{"formula": "PtB2SiO6", "sg": "#148", "xc": "AM05+SOC", "density of states N(E) averaged over approximately EF ± 0.2 eV [states/eV per atom]": 0.952}
{"formula": "Re3Si", "sg": "Fm-3m", "case": "on the lattice of Ti3Si", "xc": "revTPSS", "density of states N(E) averaged over approximately EF ± 0.2 eV [states/eV per atom]": 0.916}
{"formula": "BiFeCu", "sg": "#129", "xc": "DFT-HSE06", "density of states N(E) averaged over approximately EF ± 0.2 eV [states/eV per atom]": 0.255, "near-EF spin polarization [%]": 3.27, "maximum local spin moment [Bohr magnetons]": 3.089}
{"formula": "AlHf4C2Te", "sg": "#187", "xc": "DFT-r2SCAN", "density of states N(E) averaged over approximately EF ± 0.2 eV [states/eV per atom]": 0.195}
{"formula": "LuAg2", "sg": "P6/mmm", "xc": "DFT (LDA)", "density of states N(E) averaged over approximately EF ± 0.2 eV [states/eV per atom]": 0.629, "⟨vF⟩ [10⁵ m/s]": 5.739}
{"formula": "Al3Ga2N3P2", "sg": "#160", "xc": "vdW-DF-cx", "density of states N(E) averaged over approximately EF ± 0.2 eV [states/eV per atom]": 0.082}
{"formula": "CuSrBaP2", "sg": "#36", "case": "+1% biaxial strain in the (001) plane", "xc": "DFT-PBEsol", "density of states N(E) averaged over approximately EF ± 0.2 eV [states/eV per atom]": 0.619, "energy relative to the unstrained structure [meV atom⁻¹]": 1.219, "average in-plane stress (σxx + σyy)/2 (tensile > 0) [GPa]": 0.793}
{"formula": "Ru5Mo2", "sg": "#166", "xc": "DFT-HSE06", "density of states N(E) averaged over approximately EF ± 0.2 eV [states/eV per atom]": 0.881}